α-cristobalite SiO2(101) slab terminated by 4.9 single Si–OH groups per nm² of surface, etch step (*O)TiF3 + HF(g) → *OH + TiF4(g) (HF breaking the last Ti-O back bond; once the site has reacted with 2 HF; Ti in place of the reacting Si atom; the site also has a dative bond to *OH), 1.63 nm² surface cell / transition-state theory on r2SCAN+rVV10 (remark: this method missed its lab check on barriers; a higher saddle may lie on the way; the products lie above the transition state) / log₁₀[r(1 Torr, 25 °C)/s⁻¹] for reaction from the gas phase (r per free site) -3.1 / log₁₀[r(1 Torr, 250 °C)/s⁻¹] for reaction from the gas phase (r per free site) -1.0 / log₁₀[r(1 Torr, 600 °C)/s⁻¹] for reaction from the gas phase (r per free site) 0.1 / common logarithm of the rate coefficient in s⁻¹ for crossing the barrier from the adsorbed state at 25 °C -2.0 / common logarithm of the rate coefficient in s⁻¹ for crossing the barrier from the adsorbed state at 250 °C 4.0 / common logarithm of the rate coefficient in s⁻¹ for crossing the barrier from the adsorbed state at 600 °C 7.1